First-principles data

* Mg8LaZn4 in C2/m, substitutional Al impurity at the Mg site (Al_{Mg}) (12-fold site), on 1 of 16 sublattice sites: rev-vdW-DF2 (remark: doubtful: it includes the strain energy of another functional's geometry) substitution energy -0.13 eV